Computed values

Crystal	Space group	System	Theory	Remark	Result
Sr$_{2}$Au$_{3}$Zn$_{4}$Al	P-4m2	neutral vacancy on the Sr sublattice, supercell size: 30 atoms	PBEsol	doubtful: it relaxed to a cell whose proportions differ from the given one's by over 8%	density of states within about 0.4 eV of the Fermi energy 0.416 states/eV per atom
Nb$_{2}$RuPd$_{5}$	Pbam	neutral N at an interstitial site, supercell size: 32 atoms	r²SCAN+D3(BJ)-ATM	-	density of states within about 0.4 eV of the Fermi energy 0.489 states/eV per atom
TaW$_{2}$Mo	F-43m	-	HSE06	-	density of states within about 0.4 eV of the Fermi energy 0.371 states/eV per atom
D03-ordered Fe$_{3}$Al	-	Mo on the Al site, on 1 of 8 sublattice sites	PBEsol	doubtful	density of states within about 0.4 eV of the Fermi energy 0.995 states/eV per atom; degree of spin polarisation around E$_{F}$ -16.87 %; M$_{tot}$ per cell 44.53 μB; largest local spin magnetic moment μ$_{spin}$ 2.440 μB
TaRuRhNi	Pmmm	-	HSE06	-	density of states within about 0.4 eV of the Fermi energy 0.487 states/eV per atom
CoNiSi	Pnma	-	vdW-DF3-opt1	-	density of states within about 0.4 eV of the Fermi energy 0.777 states/eV per atom
TiCr	P6$_{3}$/mmc	Fe on the Cr site, on 1 of 18 sublattice sites	r2SCAN	-	density of states within about 0.4 eV of the Fermi energy 1.159 states/eV per atom
Ba$_{3}$Ga$_{2}$	P4/mbm	-	GAM	-	density of states within about 0.4 eV of the Fermi energy 1.340 states/eV per atom
Ti3In2Se6	C2/m	V substituting for Ti (site 2 of 2), 1 in 9	LDA	-	density of states within about 0.4 eV of the Fermi energy 0.563 states/eV per atom; degree of spin polarisation around E$_{F}$ 2.36 %; M$_{tot}$ per cell 1.936 μB; largest local spin magnetic moment μ$_{spin}$ 1.782 μB
Sn$_{6}$GeSi$_{5}$	Pm	Ga on the Si site (site 3 of 5), on 1 of 10 sublattice sites	HSE06	-	density of states within about 0.4 eV of the Fermi energy 0.145 states/eV per atom
L12 FePd$_{3}$	-	Na on the Pd site, on 1 of 24 sublattice sites	HSE06	-	density of states within about 0.4 eV of the Fermi energy 0.361 states/eV per atom; degree of spin polarisation around E$_{F}$ -25.19 %; M$_{tot}$ per cell 35.91 μB; largest local spin magnetic moment μ$_{spin}$ 3.858 μB
Nb3B2	P4/mbm	N substituting for B, 1 in 12	PBEsol	-	density of states within about 0.4 eV of the Fermi energy 0.294 states/eV per atom
Nb5GaSn2	C2/c	neutral Sn vacancy, 32-atom cell	HSE03	-	density of states within about 0.4 eV of the Fermi energy 0.543 states/eV per atom
V$_{6}$WGe	Pm-3	Mo on the W site, on 1 of 4 sublattice sites	HISS	-	density of states within about 0.4 eV of the Fermi energy 0.529 states/eV per atom
Ta$_{2}$Sn$_{3}$SSe$_{9}$	P3m1	neutral vacancy on the Ta sublattice (site 1 of 2), supercell size: 45 atoms	LDA	-	density of states within about 0.4 eV of the Fermi energy 0.305 states/eV per atom
Mg$_{5}$Ag$_{4}$Cu	P4/mmm	Zn on the Ag site (8-fold site), on 1 of 16 sublattice sites	PBEsol	-	density of states within about 0.4 eV of the Fermi energy 0.273 states/eV per atom
MgPd$_{5}$Ga$_{2}$	I4/mmm	-	MGGAC	-	density of states within about 0.4 eV of the Fermi energy 0.258 states/eV per atom
Ti$_{2}$Ta$_{2}$C$_{3}$	P-1	-	r²SCAN-L	-	density of states within about 0.4 eV of the Fermi energy 0.353 states/eV per atom
Pd3Au7	C2/m	Pt substituting for Au (site 3 of 4), 14.3% Pt	WC	-	density of states within about 0.4 eV of the Fermi energy 0.655 states/eV per atom
BaPd$_{2}$P$_{4}$	I4/mmm	-	OFR2	-	density of states within about 0.4 eV of the Fermi energy 0.296 states/eV per atom
Mg$_{2}$PdBi	P4/mmm	neutral Pd-on-Mg antisite, supercell size: 32 atoms	PBEsol	-	density of states within about 0.4 eV of the Fermi energy 0.350 states/eV per atom
MnAu$_{12}$Ag$_{3}$	P4/mmm	neutral vacancy on the Au sublattice (site 2 of 5), supercell size: 32 atoms	PBEsol	doubtful	density of states within about 0.4 eV of the Fermi energy 0.350 states/eV per atom
AgAuSn	F-43m	neutral Sn vacancy, 24-atom cell	PBEsol	-	density of states within about 0.4 eV of the Fermi energy 0.413 states/eV per atom
La$_{2}$Ir$_{4}$InGa$_{3}$	P-4m2	Ru on the Ir site (site 1 of 3), x_Ru = 25%	SCAN	-	density of states within about 0.4 eV of the Fermi energy 0.494 states/eV per atom